DFT results

1. freestanding (010)-oriented monoclinic Hf0.5Zr0.5O2 (P21/c) thin film with a thickness of 6 cation layers, interleaved Hf and Zr planes, top and bottom surfaces each with 2 H2O adsorbed per 27 Å² cell: HSE06 on r²SCAN+rVV10 geometries (remark: not checked against measurements; sensitive to the arrangement of H; the k-mesh can miss a band edge) energy from the valence band maximum to the vacuum level (average of both surfaces) 6.82 eV, depth of the conduction band minimum below the vacuum level, averaged over both faces 1.33 eV, theoretical band gap (counting any surface states) 5.49 eV
2. freestanding HfO2 membrane with (001) faces and 6 cation layers, derived from the polar oIII polymorph (Pca2_1), polarization along c, 1 F⁻ adsorbed on the positive surface and 1 O replaced by F on the negative surface per 26 Å² cell: one-shot HSE06 on r²SCAN+rVV10 orbitals and geometries (remark: not checked against measurements; the k-mesh can miss a band edge) ionization energy at the positive polar face 7.19 eV, ionisation energy at the polarisation's negative face 8.17 eV, electron affinity (EA) on the face with positive polarisation charge 2.01 eV, electron affinity (negative polarization face) 2.99 eV, theoretical band gap (counting any surface states) 5.18 eV
3. isolated slab with 8 metal-atom layers built from bulk non-polar Pbcn ZrO2 in the (011) orientation, indices for (a, b, c) = (5.0, 5.6, 5.2) Å, 3 H2O(ads) per 38 Å² on each side: one-shot HSE06 on r²SCAN+rVV10 orbitals and geometries (remark: this method missed its lab check; the Pbcn crystal isn't quite a minimum; sensitive to the arrangement of H; the k-mesh can miss a band edge) ionization energy (IE) from the bulk VBM to the higher of the two faces' vacuum levels 7.63 eV, bulk-referenced ionization potential on the side with the lower vacuum level 7.10 eV
4. a free-standing (101) film of 6 cation layers cut from rutile (P42/mnm) SnO2, at +2% biaxial strain, bare: one-shot HSE06 on r²SCAN+rVV10 orbitals and geometries (remark: this method missed its lab check; the k-mesh can miss a band edge) average bulk-referenced IP of the two surfaces 8.54 eV
5. freestanding Hf0.5Zr0.5O2 membrane with (100) faces and 6 cation layers, derived from the polar oIII polymorph (Pca2_1), polar axis c, Hf and Zr in alternate planes, 1×2 cell, bare, doped with 1 Sr for Hf and 1 O vacancy per 51 Å² cell, dopants in the outermost cation layer at the face with the lower vacuum level before doping: r²SCAN+rVV10 (remark: not checked against measurements; the k-mesh can miss a band edge) ionisation energy (face with the higher vacuum level before doping) 7.59 eV, ionisation energy (face with the lower vacuum level before doping) 6.21 eV, electron affinity (face with the higher vacuum level before doping) 3.64 eV, electron affinity (face with the lower vacuum level before doping) 2.27 eV, theoretical band gap (counting any surface states) 3.95 eV
6. freestanding 6-cation-layer (-201) slab cleaved from bulk C2/m β-Ga2O3, indices based on a 12.2 × 3.0 × 5.8 Å unit cell, 2×1 supercell, coverage of 2 HF per 45 Å² on each side: r²SCAN+rVV10 (remark: not checked against measurements; sensitive to the arrangement of H; the k-mesh can miss a band edge) energy from the valence band maximum to the vacuum level (average of both surfaces) 7.11 eV, depth of the conduction band minimum below the vacuum level, averaged over both faces 3.86 eV, theoretical band gap (counting any surface states) 3.25 eV
7. a free-standing (001) film of 6 cation layers cut from anatase (I41/amd) TiO2, bare: HSE06 on r²SCAN+rVV10 geometries (remark: not checked against measurements; the k-mesh can miss a band edge) energy from the valence band maximum to the vacuum level (average of both surfaces) 7.49 eV, depth of the conduction band minimum below the vacuum level, averaged over both faces 4.17 eV, theoretical band gap (counting any surface states) 3.32 eV
8. freestanding Hf0.5Zr0.5O2 membrane with (100) faces and 6 cation layers, derived from the polar oIII polymorph (Pca2_1), polar axis c, Hf and Zr in alternate planes, 1×2 cell, bare, doped with 1 Si for Hf per 51 Å² cell, dopants in the outermost cation layer at the face with the lower vacuum level before doping: r²SCAN+rVV10 (remark: not checked against measurements; the doped film is only metastable; the k-mesh can miss a band edge) ionisation energy (face with the higher vacuum level before doping) 7.58 eV, ionisation energy (face with the lower vacuum level before doping) 7.33 eV, electron affinity (face with the higher vacuum level before doping) 3.49 eV, electron affinity (face with the lower vacuum level before doping) 3.24 eV, theoretical band gap (counting any surface states) 4.10 eV
9. a free-standing (0001) film of 4 cation layers cut from wurtzite (P63mc) GaN, 2×2 cell, with 3 × (F⁻ added on the positive face and H⁺ added on the negative face) per 35 Å² cell: one-shot HSE06 on r²SCAN+rVV10 orbitals and geometries (remark: not checked against measurements; sensitive to the arrangement of H; the k-mesh can miss a band edge) ionization energy at the positive polar face 8.17 eV, ionisation energy at the polarisation's negative face 4.97 eV, electron affinity (EA) on the face with positive polarisation charge 4.88 eV, electron affinity (negative polarization face) 1.67 eV, theoretical band gap (counting any surface states) 3.29 eV
10. freestanding (-111)-oriented monoclinic ZrO2 (P21/c) thin film with a thickness of 6 cation layers, lanthanum doping in the innermost layers, 2 La in place of Zr plus 1 O vacancy per 44 Å², bare surfaces: r²SCAN+rVV10 (remark: not checked against measurements; the k-mesh can miss a band edge) ionization energy (IE) on the side with the higher vacuum energy 6.87 eV, ionisation potential referenced to the lower of the two faces' vacuum levels 6.54 eV, electron affinity referenced to the higher of the slab's two vacuum levels 3.56 eV, EEA on the low-vacuum-level side of the slab 3.23 eV, theoretical band gap (counting any surface states) 3.31 eV
11. a free-standing (11-20) film of 7 cation layers cut from wurtzite (P63mc) AlN, bare: one-shot HSE06 on r²SCAN+rVV10 orbitals and geometries (remark: not checked against measurements; the k-mesh can miss a band edge) energy from the valence band maximum to the vacuum level (average of both surfaces) 6.59 eV, depth of the conduction band minimum below the vacuum level, averaged over both faces 2.33 eV, theoretical band gap (counting any surface states) 4.26 eV
12. free-standing θ-Al2O3(100) slab (C2/m) with 6 cation layers, indexed on a 11.8 × 2.9 × 5.6 Å cell, 2×1 cell, with 2 × (O replaced by 2 F) on each face per 33 Å² cell: r²SCAN+rVV10 (remark: the same calculation in HSE06 missed its lab check; the k-mesh can miss a band edge) average bulk-referenced IP of the two surfaces 8.90 eV
13. substrate-free film of 10 cation planes cut parallel to (110) from a halite-type ZnO crystal (Fm-3m), uncovered surfaces: r²SCAN+rVV10 (remark: the same calculation in HSE06 missed its lab check; the k-mesh can miss a band edge) average bulk-referenced IP of the two surfaces 5.61 eV